First-principles data

CaTiMo(PO<sub>4</sub>)<sub>3</sub> (space group R3c) / r2SCAN+U / largest atomic moment: 1.66 μB / magnetisation: 0.00 T / lead of parallel spins over the best other order: -3 meV per magnetic atom
MgAl2SiN4 (space group Pc) / r2SCAN / density: 3.21 g/cm³ / energy above competing phases: 27 meV/atom / cohesive energy: 5.56 eV/atom
MgRu<sub>2</sub>Si (space group Fm-3m) / r2SCAN / shear modulus: 94 GPa / Young's modulus: 245 GPa
Na<sub>2</sub>MnGeO<sub>4</sub> (space group Pc) / r2SCAN+U / largest atomic moment: 4.04 μB / magnetisation: 0.00 T / lead of parallel spins over the best other order: -1 meV per magnetic atom
CaMoO4 (space group I41/amd) / r2SCAN / formation energy: -2.71 eV/atom [measured: CaMoO4 (I41/a): formation enthalpy -1541.4 kJ/mol (single crystal, 298 K)]
Ga<sub>27</sub>As<sub>25</sub>N<sub>2</sub> (space group P1) / r2SCAN / density: 5.37 g/cm³ / energy above competing phases: 58 meV/atom / cohesive energy: 3.34 eV/atom
Ba<sub>3</sub>Cu<sub>2</sub>O<sub>5</sub> (space group Immm) / r2SCAN / formation energy: -2.03 eV/atom
ScPtCd (space group Cmcm), (021) slab / r2SCAN / surface energy: 1.22 J/m2